Simulation summary

1. free-standing (001) slab of monoclinic (P21/c) HfO2 with 3 cation layers, clean slab: r2SCAN+rVV10 (remark: not checked against measurements; it may have no barrier to the lower form; only metastable) average metal–oxygen bond distance for O bonded to 2 cations on the side with the higher vacuum level 2.03 angstrom, mean atoms-in-molecules (AIM) charge per O atom bonded to 2 cations at the face whose vacuum level lies higher -1.27 e, average metal–oxygen bond distance for O bonded to 3 cations on the side with the higher vacuum level 2.04 angstrom, mean atoms-in-molecules (AIM) charge per O atom bonded to 3 cations at the face whose vacuum level lies higher -1.27 e, average metal–oxygen bond distance for O bonded to 4 cations on the side with the higher vacuum level 2.24 angstrom, mean atoms-in-molecules (AIM) charge per O atom bonded to 4 cations at the face whose vacuum level lies higher -1.36 e
2. substrate-free TiO2 film (tetragonal rutile, P42/mnm) with (100) orientation and 8 layers of cations, clean slab: r2SCAN+rVV10 (remark: not checked against measurements) average bond length d_avg of surface O coordinated to 2 metal atoms 1.84 angstrom, mean Bader charge of 2-coordinate oxygen at the surface -1.06 e, average bond length d_avg of surface O coordinated to 3 metal atoms 1.99 angstrom, mean Bader charge of 3-coordinate oxygen at the surface -1.20 e
3. free-standing (110) slab of monoclinic (P21/c) ZrO2 with 8 cation layers, clean surface, 1×2 supercell: r2SCAN+rVV10 (remark: not checked against measurements) average bond length d_avg of surface O coordinated to 2 metal atoms 1.99 angstrom, mean Bader charge of 2-coordinate oxygen at the surface -1.25 e, average bond length d_avg of surface O coordinated to 3 metal atoms 2.12 angstrom, mean Bader charge of 3-coordinate oxygen at the surface -1.32 e
4. slab model of the orthorhombic Pca21 Hf0.5Zr0.5O2 (001) surface (free-standing, 8 cation layers), spontaneous polarization along c, Hf/Zr/Hf/Zr plane sequence, 1 OH⁻/26 Å² added to the + face, 1 H⁺/26 Å² to the − face: r2SCAN+rVV10 (remark: not checked against measurements) average bond length d_avg of O coordinated to 2 metal atoms at the surface with positive polarization charge 2.00 angstrom, mean net Bader charge of O coordinated to 2 metal atoms at the positive polar face -1.29 e, average bond length d_avg of O coordinated to 4 metal atoms at the surface with positive polarization charge 2.21 angstrom, mean net Bader charge of O coordinated to 4 metal atoms at the positive polar face -1.36 e, average bond length of OH coordinated to 2 cations on the positively polarized surface 2.24 angstrom, mean Bader charge of μ_2-OH on the face at the positive end of the polarization -0.71 e